Simulation summary

compound; symmetry; case; method; remark; result
monoclinic Ga5AlN6; Cm; (100)-plane biaxial strain: +1.5%; PET-MAD-S 1.6 (machine-learned potential); -; "energy difference ΔE with respect to the unstrained lattice 6.081 meV/atom; average of the two in-plane principal stresses (tension taken as positive) 5.719 GPa"
H4MgCdO4; -; two-dimensional structure, biaxial in-plane strain ε = +2%; PBE; doubtful; mh* (harmonic average over directions) 1.167 m_0
orthorhombic ordered Nb0.25Ta0.75Si; Pmmm; at a pressure of 10 GPa; PBE; -; calculated Eg 0.0 eV
In8N7As; R3; -; PET-OMat-S (machine-learned potential); -; E_form 0.3 eV per atom